We ran DFT-r2SCAN on Bi diffusion via vacancies in RhAl (rhodium aluminide) (space group Pm-3m, #221) (replacing aluminum, with an aluminum-site vacancy as its partner) and found that its Bader charge of Bi (at the transition state) is 0.44 e, its magnetic moment of Bi (at the transition state) is 0 μB, its relaxation volume (at the transition state) is 13.4 Å³, its shortest Bi-Rh distance (at the transition state) is 2.64 Å and its shortest Bi-Al distance (at the transition state) is 2.98 Å. We ran DFT-r2SCAN on magnesium on the gallium sublattice at a threading edge dislocation with b = 1/3⟨11-20⟩ in GaN (gallium(III) nitride) (space group P63mc, #186) (Burgers vector 1/3⟨11-20⟩, line along [0001], glide plane (1-100), core structure: 8 ring, one defect per 10.4 Å of line) (remark: this method missed its lab check in Si; the clean core has a lower form, which was corrected for) and found that its binding energy to the dislocation (positive if they attract, charge -1) is 1.09 eV and its binding energy to the dislocation (positive if they attract, charge 0) is 1.60 eV. We ran PBEsol at r2SCAN's lattice on the Mg_In–Si_In pair in zinc-blende indium(III) phosphide (space group F-43m, #216) (charge 0, Cs symmetry, local vibrational mode: the 3rd highest of 12 found about its light atoms) (remark: further local modes may be missing) and found that its harmonic wavenumber (64-site cell, one k-point) is 392 cm-1. We ran transition-state theory on r2SCAN+rVV10 on one Xe atom in amorphous GeSe2 (at one cell's bottleneck, centred 2.17 Å from the nearest atom of the undisturbed glass, closest contact Xe to Se 3.50 Å) (remark: not checked against measurements; a learned potential made the glass; the top is approximate, as no saddle converged; uncertain by an order of magnitude or more; a real film may be far more permeable) and found that its log10 of the permeability in mol/(m s Pa) (that cell's, dilute gas, 25 °C) is -30.4, its log10 of the permeability in mol/(m s Pa) (that cell's, dilute gas, 200 °C) is -24.4 and its log10 of the permeability in mol/(m s Pa) (that cell's, dilute gas, 400 °C) is -21.4. We ran harmonic transition-state theory on RPBE//rev-vdW-DF2 on the reaction NiCp(NO)* → Ni(NO)* + (Cp)* on Si-terminated NiSi2(111) precovered with 5.2 CH3 per nm² (surface cell area 1.15 nm²) (remark: may be too fast, as any rise to the separated fragments isn't counted) and found that its log10 of the reaction probability per collision from the gas (300 °C, if the layer doesn't block it) is -22.5. When one impact of a neutral 25 eV Ar atom on AlN(0001) with every top Al capped, three quarters by NH2 and one quarter by NH3 (incident along the normal, on a line that passes 0.88 Å from H 0.5 Å above the top and 0.77 Å from H 0.3 Å above the top, slab at 0 K, at the moment of the greatest force on the projectile) is calculated with PBEsol on r2SCAN geometries (remark: not checked against measurements; one trajectory, not a mean), the potential energy (relative to the slab at rest and the projectile far away) is 8.67 eV. We ran DFT-r2SCAN on an O atom (bonded to 4 In; 3.56 Å from the defect) at an O vacancy holding one H (charge -1; as H on metal; the missing O was bonded to 1 In and 2 Ga; nearest metals Ga at 1.9 Å, Ga at 2.0 Å, In at 2.3 Å, In at 3.0 Å and Zn at 3.5 Å) in a-InGaZnO (In:Ga:Zn = 2:1:1) (remark: such values missed their lab check; a learned potential made the glass; it may ionize in a larger cell; metals trap two of the electrons, and in HSE06 such forms are almost never as stable as charge +1) and found that its quadrupole coupling C_Q of ¹⁷O is 1.37 MHz and its field-gradient asymmetry η is 0.77. When the reaction SiHI2* → SiI2* + H* on Si-terminated HfSi(210) (axes b < c < a) is calculated with rev-vdW-DF2, the Si-H distance in the transition state (breaking bond) is 2.07 Å, the magnitude of the transition state's imaginary frequency (rigid slab) is 769 cm-1, the net Bader charge on the adsorbate in the transition state is -1.08 e and the zero-point correction to the forward barrier is -0.08 eV. When a free-standing 1.19 nm thick (111) film of Au (space group Fm-3m) (5 atomic layers, with 6.8 O atoms/nm² adsorbed in an ordered layer on the top face, 300 K, current along [1-21]) is calculated with PBEsol on rescaled r2SCAN geometries (remark: not checked against measurements; partly reconstructed from the ideal cut), the ballistic conductance per width is 9.73 G₀/nm, the ballistic conductance per cross-sectional area is 0.640 ×10¹⁵ S/m², the ratio to the bulk's ballistic conductance per area is 0.724, the ratio to the bulk's conductivity (at the same constant relaxation time) is 0.560 and the ratio to the clean film's ballistic conductance (along the same crystal direction) is 0.738. When the band of the bend of OH bonded to Si (mixed with the motion of the slab's own bonds; the 3rd highest in wavenumber of 3 such; one mode per cell) at the reacting site before the step O-H* + SiMe2(NMe2)2 → O-SiMe(NMe2)2* + CH4 on a-SiO2 (4.1 OH/nm²) (cell area 1.5 nm²) is calculated with r2SCAN+rVV10 (remark: one small patch, and a learned potential made the glass; less sure, as it couples to atoms that were held), the share of the named motion in the band is 69 %. We ran r2SCAN+rVV10 + harmonic transition-state theory on rescaled r2SCAN geometries and vibrations on interstitial I diffusion in Ti2N (dititanium nitride) (space group P42/mnm, #136) (fastest direction: [001], at 1 bar HI and 1 bar H2, dilute limit, compound formation neglected) (remark: not checked against measurements; the lowest interstitial has a host atom off its site, which may take a high barrier to reach; in the undisturbed crystal it would dissolve less, bind to vacancies more strongly and perhaps move faster; the small cell strains the interstitial, raising its energy; the small cell strains the saddle, raising its energy; one saddle of the network is mostly a move of host atoms, with an assumed prefactor; reaching this path from the most stable site may cost more) and found that its log10 of the permeability in atoms/(m s) (100 °C) is -81.7, its log10 of the permeability in atoms/(m s) (400 °C) is -38.2 and its log10 of the permeability in atoms/(m s) (800 °C) is -17.9. We ran optB88-vdW//rev-vdW-DF2 on the surface step Mo(CO)6* → Mo(CO)5* + CO* on Si-terminated tetragonal MoSi2(112) with a preadsorbed N(CH3)2 coverage of 3.6 nm⁻² (surface cell area 1.65 nm²) (remark: the same calculation in rev-vdW-DF2 missed its lab check on clean surfaces' barriers; it binds differently on the clean surface) and found that its energy of the transition state less that on the clean surface, both relative to the gas is 1.06 eV.